Calculated properties

r²SCAN+U predicts that rhombohedral ZnNiTiP3O12 (#161) has an abs(CQ) for Ni of 6.10 MHz, a max. NQR freq. (Ni) of 3.48 MHz, a main component Vzz of the EFG tensor at Ti of 0.27 ×10²¹ V/m², an EFG asymmetry parameter η at the Ti site of 0.29, an abs(CQ) for Ti of 1.61 MHz and a max. NQR freq. (Ti) of 0.342 MHz.
r²SCAN with spin–orbit coupling predicts that C6H10N8S2 (C2/c) has a valence-band spin splitting of 0.00 meV, a valence-band spin-splitting coefficient α of 0.00 eV Å, a CB spin splitting of 0.00 meV and a conduction band spin splitting parameter αc of 0.00 eV Å.
r²SCAN+rVV10 gives monoclinic C10H6N8 (#14) a DOS effective mass md* of the conduction band of 3.7 m₀, an effective DOS Nc (T = 300 K) of 1.8e+20 cm⁻³, an energy offset of the second conduction band from the first of 0.17 eV, a hole effective mass mh* of 11 m₀, a m*_DOS,h of 13 m₀ and an effective density of states at the valence band edge at 300 K of 1.2e+21 cm⁻³.
r²SCAN+rVV10 predicts that monoclinic V2CrTe6 (#12) has a magnetic moment at the V site of 1.53 μ_B and a magnetic moment at the Cr site of 2.98 μ_B.
HSE gives orthorhombic Sr2BrCl3 (#38) a theoretical E_gap of 6.12 eV.
r²SCAN+rVV10 gives monoclinic Be2CsCl5 (#5) an E_above_hull of 0.0 meV atom⁻¹, an atomisation energy per atom of 3.82 eV per atom and a theoretical density of 2.80 g/cm³.
r²SCAN predicts that TaRuGa (P-62m) has an unscreened Drude plasma frequency ħω_p of 2.03 eV, a minimum principal-axis bare plasma energy ħω_p,min of 1.75 eV, a position of the lowest plasmon resonance of 21.65 eV, an αs (opaque sample) of 46 %, a daylight transmittance of a 10 nm film of 11 % and a width of the photon-energy range with hyperbolic dispersion of 0.00 eV.
HSE gives LaAuN (P4/nmm) a theoretical E_gap of 0.00 eV.